Calculated properties

B-O bond of B(OH)F-OSi(OH)3 (model cluster of borosilicate glass) cleaved in water by HF with added H3PO4, associative alternative to the most favorable pathway found, 1 M etchant as a preformed complex, 3 added explicit waters by ωB97M-V/C-PCM//B3LYP-D4 (remark: this method missed its lab check; rough, as a constrained structure stands in for a saddle) -> ΔG‡ at 25 °C (maximum rise in G from the reactants or any prior minimum) 45.0 kJ/mol
Al(111) (clean surface), ordered monolayer of the phosphonic acid C4H11O3P (R-PO(OH)2 → RPO3* + H2, R = butyl), packing density 4.84 molecules/nm², 1 per supercell by rev-vdW-DF2 (remark: this kind of calculation missed its lab check; such tilts were far too large; the molecules pull a cation off the surface, and may etch it) -> tail tilt angle θ from the surface normal 40 deg
cubic Ru (ruthenium metal) in Fm-3m, #225, decohesion between adjacent (311) planes, cleaved between atomic layers spaced 1.14 Å apart by RPBE on rescaled r2SCAN geometries (remark: not checked against measurements; may be of another magnetic state) -> relaxed cleavage energy (sum over both faces, 1×1 cell) 5.44 J/m2, rigid decohesion energy (sum over both surfaces, no relaxation) 5.77 J/m2, peak cohesive stress in unrelaxed cleavage, approximated by the stress at r2SCAN's peak-stress opening 35.1 GPa
a shorted capacitor of polar (Pca21) HfO2 (001) between Mo(110) electrodes, 8 cation planes thick, bcc Mo strained to fit the film, abrupt single-domain model, polarization counted from cubic fluorite, with 1 O added for each outermost cation at its top interface, at the top electrode by TASK on r2SCAN+rVV10 geometries (remark: the same calculation in r2SCAN+rVV10 missed its lab check; includes any change in the interface's bonding) -> switching-induced shift of the electron injection barrier (P away from minus toward the electrode) 0.52 eV
monoclinic gallia, (Fe_Ga–In_Ga) defect complex, charge +1, spin 2, on the Ga site with 6 O at a mean 2.00 Å and the Ga site with 6 O at a mean 2.00 Å, about C1 symmetry, nucleus: O with 1 Fe at 1.85 Å and 2 Ga at 1.88 to 2.01 Å, 1.85 Å from the atom with the most spin by PBEsol on HSE06 geometries (remark: the ground state is unsure) -> isotropic ¹⁷O HFCC -8.76 MHz, anisotropic ¹⁷O hyperfine coupling constant b (A∥ = a + 2b) -3.68 MHz, ¹⁷O quadrupolar coupling constant CQ 4.38 MHz, spin density integrated over the atom's Voronoi cell 0.137 electrons
vitreous Si2N2O, reaction Si-O + H2S → Si-SH + H-O of one molecule with one Si-O bond, single typical site: bond length 1.64 Å, Si under attack with 1 O and 3 N neighbors, departing O with 2 Si neighbors and a bond angle of 114° by PBE0-D3(BJ) on r2SCAN+rVV10 geometries (remark: a learned potential made the glass; the highest of 2 saddles; the attacked bond doesn't fully break) -> calculated Eg (Γ point, TS) 5.00 eV
monoclinic hafnium dioxide, (Ca_Hf–N_O) defect complex, ground-state configuration in each charge state by DFT (r2SCAN) (remark: the supercell may bias an open shell's anisotropy; not checked against measurements) -> lowest principal value of the force dipole tensor at defect charge q = 0 (positive when it dilates the crystal) 1.0 eV, middle principal value of the elastic dipole tensor Pij at q = 0 (positive = expands the crystal) 11.3 eV, maximum eigenvalue of the elastic dipole tensor Pij for q = 0 (positive = expansive) 19.5 eV
Y-doped Σ13 (510)[001] symmetric tilt grain boundary in bcc Mo, solute on the Mo site 1.3 Å away from the interface plane, boundary area of 0.76 nm² per solute atom by DFT (r2SCAN) (remark: this method missed its lab check) -> energy of the segregated solute minus that of the solute on a substitutional site in bulk Mo -0.59 eV
magnesium and tungsten co-doped GaN, hexagonal BN-like polymorph with planarity enforced, 37.5% and 12.5% of cation sites respectively, unstressed, disorder represented by a single Ga24Mg18W6N48 quasirandom cell by DFT-PBEsol (remark: not checked against measurements; an electronic state is unsure) -> a 3.450 Å, c 4.517 Å
amorphous SiBCN with 8% H (modelled as Si28B24N54C8H10), reaction B-C + HBr → B-Br + H-C of one molecule with one B-C bond, at one 1.63 Å bond picked for a low transition state, with the attacked B bonded to 2 N and 1 C, and the leaving C to 3 B and 1 Si at angles of 99°, 117° and 120° to the bond by r2SCAN on r2SCAN+rVV10 geometries (remark: the same calculation in r2SCAN+rVV10 missed its lab check on reaction energies; the glass is a bond-switching model; this glass's gap and easiest reactions may be those of defects; the molecule splits at another bond first) -> reaction energy relative to the gas-phase molecule and the pristine glass (negative = exothermic) 1.39 eV
a-In–Ga–Zn–O with cation ratio In:Ga:Zn = 2:3:1, Ga atom (neighbours O at 1.82, 1.83 and 1.83 Å; H at 1.64 Å; nearest metal Ga at 3.14 Å; 1.64 Å from the defect) at an O vacancy holding two H (charge +2; as one H on metal and a hydroxyl; the missing O was bonded to 1 In and 2 Ga; nearest metals Ga at 1.9 Å, In at 2.1 Å, Ga at 2.5 Å, In at 3.1 Å and Ga at 3.5 Å) by r2SCAN ΔSCF (remark: not checked against measurements; a learned potential made the glass; without the cell's charged background, about 0.2 eV higher per unit of positive charge) -> Ga 2p XPS binding energy shift vs. the mean over Ga atoms in the defect-free film 0.05 eV
the reaction Hf(NH3)CpCl* → Hf(HCl)(NH2)(Cp)* on Hf/N-terminated HfN(100) by optB88-vdW//rev-vdW-DF2 (remark: the same calculation in rev-vdW-DF2 missed its lab check; only an estimate, as no saddle converged; a reactant or product has no intact minimum) -> energy barrier for the surface reaction from the adsorbed initial state 1.89 eV
OC(O)CCO* dissociation into CC(O)O* and CO* on Ir(100) by harmonic transition-state theory on r2SCAN+rVV10//rev-vdW-DF2 (remark: the same calculation in rev-vdW-DF2 missed its lab check on barriers) -> log10 of the forward rate constant in s⁻¹ at 200 °C 8.9, log10 of the forward rate constant in s⁻¹ at 300 °C 9.6, log10 of the forward rate constant in s⁻¹ at 400 °C 10.1, common logarithm of the rate constant of the back reaction in s⁻¹ per site, at 300 °C and unit coverages 0.0
gaseous Mn(OH)(acac), name: (acetylacetonato)(hydroxo)manganese by G0W0@ωB97X-D3(BJ)//ωB97X-D3(BJ) (remark: not checked against measurements) -> binding energy of the occupied level numbered 25 from the HOMO, degenerate sets counted once 15.0 eV, binding energy of the occupied level numbered 26 from the HOMO, degenerate sets counted once 15.3 eV, binding energy of the occupied level numbered 27 from the HOMO, degenerate sets counted once 15.5 eV, binding energy of the occupied level numbered 28 from the HOMO, degenerate sets counted once 15.5 eV, binding energy of the occupied level numbered 29 from the HOMO, degenerate sets counted once 16.4 eV, binding energy of the occupied level numbered 30 from the HOMO, degenerate sets counted once 16.7 eV
AlN (aluminum nitride), Tc_Al, charge +2, spin 1, about C3v symmetry, nucleus: Al with 4 N at 1.87 to 1.96 Å, 3.19 Å from the atom with the most spin, mean of 3 alike by hybrid DFT (HSE06) (remark: the isotropic part lacks core polarization) -> principal ²⁷Al hyperfine coupling of smallest magnitude 4.43 MHz, intermediate-magnitude principal value of the ²⁷Al hyperfine tensor 4.71 MHz, largest-magnitude principal value of the ²⁷Al hyperfine tensor 8.57 MHz
SiO2(101) surface (α-cristobalite) bearing 4.9 OH/nm² as single silanols, reaction O-Sb(OEt)2* + Te(SiMe3)2 → O-Sb(OEt)(Te(SiMe3))* + SiMe3(OEt) (ligand swap with a co-reactant; following O-H* + Sb(OEt)3 → O-Sb(OEt)2* + EtOH; the grafted Sb is bonded to one O of the surface), 1.63 nm² slab cell by HSE06-D3(BJ)//r2SCAN+rVV10 (remark: not checked against measurements) -> ΔE_ads before reaction (negative if bound) -0.93 eV, reaction energy from separated reactants to separated products -0.96 eV, reaction energy from separated reactants to adsorbed products, before desorption -0.84 eV